DFT results

At the r²SCAN+rVV10 level, AcAu2 in P6/mmm shows a mass per unit volume of 13.31 g/cm^3, a decomposition energy (negative if stable) of -60 meV atom⁻¹, an E_coh of 4.71 eV/atom and a D(EF) of 0.55 per eV per atom.

At the r2SCAN level, TiSi2O6 in Pbca shows a mass per unit volume of 3.19 g/cm^3, a decomposition energy (negative if stable) of 28 meV atom⁻¹ and an E_coh of 6.55 eV/atom.

At the r²SCAN+rVV10 level, strontium magnesium zinc selenide (SrMgZn3Se5) in No. 198 shows a mass per unit volume of 4.77 g/cm^3, a decomposition energy (negative if stable) of 99 meV atom⁻¹ and an E_coh of 3.40 eV/atom.

At the r2SCAN level, Mg2Ag3AsO6 in No. 193 shows a mass per unit volume of 6.24 g/cm^3, a decomposition energy (negative if stable) of -28 meV atom⁻¹ and an E_coh of 4.21 eV/atom.

At the r2SCAN level, ScNiGe in Pnma shows a mass per unit volume of 6.34 g/cm^3, a decomposition energy (negative if stable) of -59 meV atom⁻¹, an E_coh of 5.04 eV/atom and a D(EF) of 0.43 per eV per atom.

Measurements on TeO2 (P41212) find a cohesive energy of 3.57 eV per atom (heats of formation). Measurements on TeO2 (paratellurite, P41212) find a density of 5.9 g/cm³ (single crystal, 293 K). At the r²SCAN+rVV10 level, TeO2 in No. 13 shows a mass per unit volume of 5.59 g/cm^3 and an E_coh of 3.80 eV/atom.

According to r2SCAN, the Zr-Ni-Pt compound Zr3Ni5Pt4 in No. 12 has a mass per unit volume of 12.84 g/cm^3, an E_coh of 6.01 eV/atom and a D(EF) of 0.165 per eV per atom.

At the r2SCAN level, Sc4TeS4 in No. 87 shows a mass per unit volume of 3.81 g/cm^3, a decomposition energy (negative if stable) of 47 meV atom⁻¹, an E_coh of 5.38 eV/atom and a D(EF) of 0.34 per eV per atom.

According to r2SCAN, copper molybdenum oxide (CuMoO4) in No. 63 has a mass per unit volume of 4.85 g/cm^3, a decomposition energy (negative if stable) of 44 meV atom⁻¹ and an E_coh of 5.09 eV/atom.

At the r2SCAN level, Ga11AgO12F12 in No. 5 shows a mass per unit volume of 5.49 g/cm^3, a decomposition energy (negative if stable) of 41 meV atom⁻¹ and an E_coh of 4.42 eV/atom.

According to r2SCAN, Al5P3Te3 in No. 173 has a mass per unit volume of 3.22 g/cm^3, a decomposition energy (negative if stable) of 39 meV atom⁻¹ and an E_coh of 3.80 eV/atom.

According to r2SCAN, the W-Pt compound WPt2 in No. 194 has a mass per unit volume of 20.55 g/cm^3, an E_coh of 6.60 eV/atom and a D(EF) of 1.111 per eV per atom.

According to r2SCAN, Ti2YCeBa2N6 in No. 9 has a mass per unit volume of 5.64 g/cm^3, a decomposition energy (negative if stable) of 56 meV atom⁻¹ and an E_coh of 5.76 eV/atom.

According to HSE06, Tb7BiO12 in Pa-3 has a mass per unit volume of 8.16 g/cm^3 and a decomposition energy (negative if stable) of 20 meV atom⁻¹.

According to r2SCAN, Li4NiSn4O12 in I212121 has a mass per unit volume of 5.22 g/cm^3, a decomposition energy (negative if stable) of 81 meV atom⁻¹ and an E_coh of 4.55 eV/atom.

Measurements on Sn2Ta2O7 (Fd-3m) find a density of 8.33 g/cm³ (sukulaite, synthetic). At the r2SCAN level, tin tantalum oxide (Sn2Ta2O7) in No. 227 shows a mass per unit volume of 7.87 g/cm^3, a decomposition energy (negative if stable) of 137 meV atom⁻¹ and an E_coh of 6.21 eV/atom.

At the r2SCAN level, strontium germanide (Sr5Ge3) in No. 130 shows a mass per unit volume of 4.14 g/cm^3, a decomposition energy (negative if stable) of 7 meV atom⁻¹, an E_coh of 3.24 eV/atom and a D(EF) of 0.25 per eV per atom.

According to r2SCAN, hafnium niobium sulfide (HfNb5S8) in No. 6 has a mass per unit volume of 5.35 g/cm^3, a decomposition energy (negative if stable) of 15 meV atom⁻¹, an E_coh of 5.80 eV/atom and a D(EF) of 0.23 per eV per atom.

In the lab, Cu3Se2 (umangite, tetragonal, P-421m) shows a density of 6.604 g/cm³ (298 K, natural mineral). According to r2SCAN, copper selenide (Cu3Se2) in No. 74 has a mass per unit volume of 6.57 g/cm^3, a decomposition energy (negative if stable) of -26 meV atom⁻¹, an E_coh of 3.54 eV/atom and a D(EF) of 0.85 per eV per atom.

According to r2SCAN, manganese chromium nitride (MnCrN2) in No. 123 has a mass per unit volume of 6.19 g/cm^3, a decomposition energy (negative if stable) of 1 meV atom⁻¹, an E_coh of 4.80 eV/atom and a D(EF) of 0.16 per eV per atom.

At the r2SCAN level, hafnium lead carbide (Hf6Pb3C4) in No. 187 shows a mass per unit volume of 12.60 g/cm^3, a decomposition energy (negative if stable) of 32 meV atom⁻¹, an E_coh of 6.71 eV/atom and a D(EF) of 0.40 per eV per atom.

At the r2SCAN level, KBiTeO6 in P312 shows a mass per unit volume of 5.20 g/cm^3, a decomposition energy (negative if stable) of 40 meV atom⁻¹ and an E_coh of 3.71 eV/atom.

At the r²SCAN+rVV10 level, potassium copper sulfide (KCuS) in No. 63 shows a mass per unit volume of 3.09 g/cm^3, a decomposition energy (negative if stable) of 36 meV atom⁻¹ and an E_coh of 3.53 eV/atom.

At the SCAN level, lutetium protactinium oxide (LuPaO4) in No. 12 shows a mass per unit volume of 10.40 g/cm^3.

At the r2SCAN level, scandium aluminum arsenide (ScAl19As20) in No. 81 shows a mass per unit volume of 3.69 g/cm^3, a decomposition energy (negative if stable) of 36 meV atom⁻¹ and an E_coh of 3.88 eV/atom.

At the r2SCAN level, calcium copper rhodium oxide (CaCu3Rh4O12) in No. 204 shows a mass per unit volume of 6.87 g/cm^3, a decomposition energy (negative if stable) of 9 meV atom⁻¹, an E_coh of 4.61 eV/atom and a D(EF) of 0.49 per eV per atom.

At the r2SCAN level, Hf3Sc2KB8O2 in No. 164 shows a mass per unit volume of 7.47 g/cm^3, a decomposition energy (negative if stable) of 80 meV atom⁻¹, an E_coh of 6.66 eV/atom and a D(EF) of 0.23 per eV per atom.

At the r2SCAN level, ZrBaNaSbO6 in No. 148 shows a mass per unit volume of 5.82 g/cm^3, a decomposition energy (negative if stable) of 5 meV atom⁻¹ and an E_coh of 5.53 eV/atom.

At the r2SCAN level, Al(IO3)3 in P63 shows a mass per unit volume of 4.95 g/cm^3, a decomposition energy (negative if stable) of -49 meV atom⁻¹ and an E_coh of 3.40 eV/atom.

As measured, HgTe (F-43m) has a cohesive energy of 295 kJ/mol (heats of formation). As measured, HgTe (coloradoite, F-43m) has a density of 8.07 g/cm³ (natural mineral). At the r²SCAN+rVV10 level, mercury telluride (HgTe) in No. 59 shows a mass per unit volume of 8.04 g/cm^3, a decomposition energy (negative if stable) of 23 meV atom⁻¹ and an E_coh of 1.76 eV/atom.

At the r²SCAN+rVV10 level, calcium bismuth iodide (Ca2BiI) in No. 166 shows a mass per unit volume of 4.92 g/cm^3, a decomposition energy (negative if stable) of 25 meV atom⁻¹ and an E_coh of 3.46 eV/atom.

At the r²SCAN+rVV10 level, TaCu2CsTe2S2 in No. 40 shows a mass per unit volume of 5.62 g/cm^3, a decomposition energy (negative if stable) of 27 meV atom⁻¹ and an E_coh of 4.33 eV/atom.